DFT results

Ti2Ge (I4/mmm) / DFT (LDA) / density of states within about 0.2 eV of the Fermi level 0.701 states/eV per atom / mean Fermi velocity 2.280 10⁵ m/s
BaCrF6 (R-3) / SevenNet-0 (machine-learned potential) (remark: without LO-TO splitting) / top optical phonon 545 cm⁻¹
InGa₃P₃Sb (No. 160), -0.5% equibiaxial strain in (0001) / DFT (LDA) / energy relative to the unstrained cell 0.561 meV/atom / mean in-plane stress, positive in tension -0.797 GPa
Be₂Zn₃S₂Te₃ (No. 160) / DFT-PBEsol / hole mass (harmonic mean over directions) 0.283 m_e / shear modulus (Hill average) 30.42 GPa / Young's modulus (Hill average) 78.36 GPa / elastic constant C11 101.7 GPa / elastic constant C12 42.00 GPa
Au₂AgCu (No. 123) / PET-MAD-S 1.6 (machine-learned potential) / shear modulus (Hill average) 32.55 GPa / Young's modulus (Hill average) 89.18 GPa / elastic constant C11 156.3 GPa / elastic constant C12 86.33 GPa / elastic constant C13 102.9 GPa / elastic constant C33 131.6 GPa
KRbIn2As2O (Cm), +1.5% shear strain between [010] and [100] / DFT-r2SCAN / calculated band gap 1.23 eV
Mn4Pd4BiSb3 (P-43m) / DFT-PBEsol / largest spin moment on one atom 3.983 μB / Poisson's ratio (Hill average) 0.400 / longitudinal speed of sound in a polycrystal 3.975 km/s / transverse speed of sound in a polycrystal 1.624 km/s / elastic Debye temperature 203.3 K
Si₅C₃Ge₂ (No. 119), +1.6% equibiaxial strain in (001), other strain components zero / PET-OMAD-S (machine-learned potential) / lowest optical phonon at the zone centre (negative if imaginary) 57.40 cm⁻¹